DFT results

| formula | symmetry | system | functional | remark | result | experiment |
|---|---|---|---|---|---|---|
| CaBi2Se4 | Pm | - | HSE06 | - | theoretical band gap 1.1 eV | - |
| Nb₃CaO₆ | Immm | - | HSE06 | the magnetic order is undecided | largest atomic moment 0.20 μB; magnetisation 0.00 T | - |
| Cd₈Te₇S | F-43m | - | r2SCAN+rVV10 | - | volume 33 Å³ per atom | - |
| CrB-type GaSc | - | - | r2SCAN | - | formation energy -0.7 eV per atom | - |
| Sc10Ge3Te3 | P-62m | - | r2SCAN | - | density 5.11 g/cm³; energy above competing phases 56 meV/atom; cohesive energy 4.59 eV/atom; states at Fermi level 0.53 per eV per atom | - |
| zinc-blende CdS | F-43m | - | DD-RSH-CAM with spin-orbit coupling | - | theoretical band gap 2.7 eV | band gap 2.42 eV (sphalerite, 298 K) |
| Bi₂Sc₃Se | Fddd | - | r2SCAN | - | shear modulus 41 GPa; Young's modulus 103 GPa | - |
| Mo₂La₅O₁₂ | C2 | - | r2SCAN+U | without scattering by spins | lattice thermal conductivity along a at 300 K by the Boltzmann equation in r2SCAN+U 3.87 W/(m K); lattice thermal conductivity along b at 300 K by the Boltzmann equation in r2SCAN+U 4.60 W/(m K); lattice thermal conductivity along c at 300 K by the Boltzmann equation in r2SCAN+U 3.92 W/(m K); lattice thermal conductivity in its best direction at 300 K by the Boltzmann equation in r2SCAN+U 4.88 W/(m K); mean lattice thermal conductivity with one isotope of each element at 300 K by the Boltzmann equation in r2SCAN+U 4.23 W/(m K) | - |
| Be₂Ge₂As₃P | C2 | - | HSE06 | - | theoretical band gap 1.3 eV | - |
| SnAg₆Mg | P4/mmm | - | r2SCAN+rVV10 | - | density 9.22 g/cm³; energy above competing phases 17 meV/atom; cohesive energy 3.07 eV/atom; states at Fermi level 0.29 per eV per atom | - |
| Sr2CuCoN2 | Pmmm | - | r2SCAN | - | largest atomic moment 1.41 μB; magnetisation 0.00 T; lead of parallel spins over the best other order -353 meV per magnetic atom | - |
| WB4 | P63/mmc | - | Meep, on r2SCAN | - | wire-grid extinction ratio at 193 nm 32.6 dB; wire-grid transmittance at 193 nm 24 % | - |
| Sn₂Te₅ | C2/m | gap: own, wavelength: 365, period: 100, width: 30, height: 150 | r2SCAN, with independent particles | - | film's refractive index n at 365 nm 2.34; film's extinction coefficient k at 365 nm 3.03 | - |
| TiTeSe | P3m1 | - | r2SCAN+D4 | - | shear modulus 20 GPa; Young's modulus 48 GPa | - |
| Ca₄As₂O₉ | P-3c1 | - | r2SCAN | - | density 4.03 g/cm³; energy above competing phases 169 meV/atom; cohesive energy 5.07 eV/atom | - |
| SbTeS₄ | P2/m | - | rev-vdW-DF2 | - | net magnetic moment 0.0 μB per atom | - |